1. Ti₂Ta₃Si₄ in P2₁/c: r²SCAN formation energy from the elements -0.7 eV atom⁻¹
2. Cr₂Co₃Ir₃ in Fmmm: r2SCAN+rVV10 (remark: doubtful) formation energy from the elements -0.1 eV atom⁻¹
3. BaRh₂Ge₂ in I4/mmm: GGA-PBEsol formation energy from the elements -0.8 eV atom⁻¹
4. Sr₃CaAl₄O₁₀ in P1: HSE formation energy from the elements -3.1 eV atom⁻¹
5. Y₆NiGe₂ in P-62m: OFR2 formation energy from the elements -0.5 eV atom⁻¹
6. Ag₅RhCo₆Al₄ in Fmm2: PET-OMat-S (machine-learned potential) formation energy from the elements -0.1 eV atom⁻¹
7. K₂BiSbS₂Se₂ in Cm: PET-MAD-S 1.6 (machine-learned potential) formation energy from the elements -0.9 eV atom⁻¹
8. Bi₄MoWO₁₂ in C2: optB88-vdW (remark: doubtful: it includes the strain energy of another functional's geometry) formation energy from the elements -1.9 eV atom⁻¹
9. RbK3In4Sb4H4 in R3m: r²SCAN formation energy from the elements -0.4 eV atom⁻¹
10. Zr5Te6 in P-3m1: HSE formation energy from the elements -1.1 eV atom⁻¹
11. HfPd₂In in P4/mmm: GGA-PBEsol formation energy from the elements -0.6 eV atom⁻¹
12. Ti₄VPd₃ in P4/mmm: LDA (remark: doubtful: it includes the strain energy of another functional's geometry) formation energy from the elements -0.4 eV atom⁻¹